Simulation summary

Formula & Symmetry & Theory & Volume [Å³/atom] \\
\hline
Bi$_{2}$K & P6$_{3}$/mmc, No. 194 & DFT (r2SCAN) & 36.1 \\